Computed values

rhombohedral dimolybdenum trioxide (R-3c), element: Mo
functional: r²SCAN
average Mo 3d5/2 screening shift: 0.06 eV

magnesium aluminium oxide spinel (Fd-3m), Al self-interstitial
functional: a hydrogen-like model (on r2SCAN's band mass)
remark: a hydrogen-like estimate
DD-RSH-CAM donor ionization energy: 0.09 eV

triclinic ordered LaSe1.75S0.25 (P1)
functional: r2SCAN+rVV10
mean atomic volume: 26 Å³/atom

tetragonal copper indium aluminum selenide (Cu2InAlSe4) (I-4)
functional: r²SCAN
bulk modulus K: 66 GPa

orthorhombic Ag2CdIn2Sn intermetallic (Fmm2)
functional: r2SCAN+rVV10
net spin moment: 0.0 μ_B/atom

monoclinic Ca1 Cu3 Ni4 O48 V16 (C2)
functional: HSE06
remark: the magnetic order is undecided
net spin moment: 0.2 μ_B/atom

orthorhombic titanium tantalum carbide (TiTa2C3) (Immm), (103) surface
functional: r²SCAN
γ_surf: 1.8 J/m²

monoclinic mercury cadmium telluride (Hg2CdTe3) (Cc), H at an interstitial site
functional: r2SCAN+rVV10, against HSE06's band edges
ΔE_form(H_i, q = +1) at the VBM: 1.10 eV